Simulation summary

With r²SCAN, we obtain for La_Hf in the TiN(001)–m-HfO2(010)–TiN(001) capacitor stack (distance to the outermost electrode plane 10.6 Å, interface 1, in HfO2 (monoclinic), coordination 7 O, sheet density 9.4×10¹³ cm⁻²) (remark: one site in one model) a defect charge q for the Fermi level at that of the electrode of -1 e, a Bader electrons gained by the electrode from the defect of -0.42, a lanthanum Bader charge of 2.13 e and a nearest-neighbor distance of the La atom, to O of 2.21 Å.